Ba2 Se4 Si1 (P2_1/c, no. 14) / r²SCAN+rVV10 / valence-band separation Ev1 − Ev2: 0.00 eV
La3As5O12 (I-43m) / r2SCAN meta-GGA / valence-band separation Ev1 − Ev2: 0.17 eV
C8H9N5O2S (P-1) / r²SCAN+rVV10 / valence-band separation Ev1 − Ev2: 0.10 eV
C13H10BrNO (P2_1, no. 4) / r²SCAN+rVV10 / valence-band separation Ev1 − Ev2: 0.00 eV